DFT results

a Σ13(134) grain boundary in Cu with O in hole 1 by r2SCAN → excess volume V_ex 0.486 Å, RA product 0.547 fΩ m²
(10-15) GB in Ru (configuration 2) with interstitial C at site 2 by r2SCAN → excess volume V_ex 0.367 Å, RA product 0.651 fΩ m²
Mo Σ17(530) GB with O interstitials at both site 1 and site 3 by r2SCAN → excess volume V_ex 0.585 Å, RA product 1.321 fΩ m²